Simulation summary

| compound | space group | system | functional | remark | result |
|---|---|---|---|---|---|
| Sn2CGe | P-4m2, #115 | - | LDA | - | formation energy per atom 0.65 eV per atom |
| Ga2AlB2N5 | Imm2, #44 | - | rVV10 | doubtful | direction-averaged hole mass mh (harmonic mean) 0.837 m_e |
| Pb2SnNbO6 | R3m, #160 | - | r2SCAN | - | softest optical mode frequency at q = 0 (negative if unstable) -61.77 cm-1 |
| CsSrBiBr6 | P312, #149 | +1.6% biaxial strain parallel to (11-20), zero out-of-plane strain | HISS | - | calculated Eg 4.83 eV |
| MgAgP | P4/nmm, #129 | - | PBEsol | - | shear modulus (VRH average) 36.45 GPa; Young's modulus (Voigt–Reuss–Hill average) 96.12 GPa; C11 139.6 GPa; C12 45.16 GPa; C13 71.94 GPa; C33 142.6 GPa |
| CaPtAu2 | P4/mmm, #123 | - | BLYP | - | formation energy per atom -0.68 eV per atom |
| Zr2SSeTe2 | Pm | - | BEEF-vdW | - | V/N 29.7 Å^3/atom |
| SrBi2O4 | C2/m, #12 | - | r2SCAN | - | static dielectric constant 26.0 |